crystal  space group  theory  remark  result
Cu2ZnHfS4  I-4  r2SCAN-L  doubtful: it includes the strain energy of another functional's geometry  enthalpy of formation -0.9 eV per atom
Cr2Co3Ir3  Fmmm  DFT-HSE06  doubtful: the cell isn't fully relaxed  calculated Eg 0.0 eV